DFT-PBEsol predicts that Na9NTe3 (Pm-3m) has a density of 3.036 g/cm³, a mean distance to the nearest neighbour of 2.750 Å, a lattice constant a of 6.912 Å and a mean distance from the Na site to its first shell of neighbours of 3.119 Å.
DFT (r2SCAN) predicts that Ba<sub>3</sub>ScBi<sub>2</sub>O<sub>9</sub> (P-3m1) has a density of 7.295 g/cm³, a mean distance to the nearest neighbour of 2.297 Å, a lattice constant a of 6.020 Å, a lattice constant c of 7.389 Å and a mean distance from the Bi site to its 6 nearest neighbours of 2.143 Å.